Q: What does DFT (r2SCAN) give for Na2CaAl2Si2B12 (space group I4/mmm, #139) (spin polarization neglected)?
A: The mass density is 2.31 g/cm^3, the cohesive energy is 5.27 eV per atom and the density of states at the Fermi level is 0.08 per eV per atom.

Experiment gives CaSn (Cmcm) a formation enthalpy of -38 kcal/mol (298 K).
Task: estimate the the RPA on formation and cohesion (on PBEsol's orbitals) result for CaSn (space group Cmcm, #63) (remark: from white Sn).
Answer: RPA formation energy -0.69 eV per atom

Task: estimate the DFT (r2SCAN) result for V3SbH (space group Ama2, #40).
Answer: cell volume per atom 12.3 Å3/atom

Q: What does DFT (r2SCAN) give for CaNiC2 (space group Cc, #9)?
A: The cell volume per atom is 12.5 Å3/atom.

Q: What does an independent-particle absorption spectrum with spin-orbit coupling (PBE, with HSE06's shift) give for Cs2UO4 (space group I4/mmm, #139) (gap: HSE06, wavelength: 589, thickness: 500)?
A: The Abbe number with SOC is 25.8.

Q: What does r2SCANh give for Be5B12 (space group R3m)?
A: The cell volume per atom is 7.5 Å3/atom.

Q: What does DFT (r2SCAN) give for Sc3TiFe2Si4 (space group Cm, #8)?
A: The E_f is -0.67 eV per atom.

Task: estimate the DFT (r2SCAN) result for SmMoO3 (space group Pnma).
Answer: cell volume per atom 12.6 Å3/atom

Task: estimate the HSEsol result for AgSn2SbSe4 (space group C2/m, #12).
Answer: mass density 6.59 g/cm^3 and energy above the convex hull of competing phases 41 meV atom⁻¹

When LiBC4N4 (P-43m) is measured, the density is 1.228 g/cm³ (cubic, calculated from X-ray cell).
Task: estimate the DFT (r2SCAN) result for LiBC4N4 (space group P-43m, #215).
Answer: mass density 1.17 g/cm^3 and cohesive energy 5.62 eV per atom

Measurements on BaFe2O4 (hexagonal, P63/mmc) find a density of 4.78 g/cm³ (298 K, X-ray).
Task: estimate the r2SCAN+U result for BaFe2O4 (space group Pmna, #53).
Answer: mass density 4.80 g/cm^3

Task: estimate the r2SCAN+rVV10 result for Cs2HfI6 (space group Fm-3m, #225).
Answer: E_f -1.46 eV per atom